Computed values

bare Ru(0001) as against amorphous HfO2 with 6.7 × 10¹⁴ OH/cm², initial uptake of (cyclopentadienyl)tris(dimethylamido)hafnium after the inhibitor 3-hexyne (100 Pa; a full layer wherever it stays), P_prec = 10 Pa by transition-state theory on rev-vdW-DF2//r2SCAN+rVV10 (no better than guessing on published processes) (remark: this method missed its lab check on sticking probabilities; first steps on ideal surfaces, not a film's selectivity; one patch of a glass that a learned potential made; this approach missed its lab check on selectivity; uptake on Ru(0001) is rough) → log10 of the uptake rate ratio of Ru(0001) to HfO2 at 150 °C -24.5, log10 of the uptake rate ratio of Ru(0001) to HfO2 at 250 °C -21.9, log10 of the uptake rate ratio of Ru(0001) to HfO2 at 350 °C -19.7